Al3B5Sb8 (#156) | r2SCAN | near-Fermi-level density of states (DOS, window half-width ≈ 0.4 eV): 0.345 states/eV per atom
TaMoCo4Ni2 (#38), +1.6% biaxial strain in the (010) plane | EAM (force field) | volume: 12.1 Å³ per atom
Cd3PSb (#25), -0.5% biaxial strain in the (001) plane | PBEsol | near-Fermi-level density of states (DOS, window half-width ≈ 0.2 eV): 0.184 states/eV per atom | E_strain: 0.404 meV per atom | average in-plane stress (tensile positive): -0.370 GPa
Au2Cu2BiSb (I4mm) | PBE | near-Fermi-level density of states (DOS, window half-width ≈ 0.2 eV): 0.410 states/eV per atom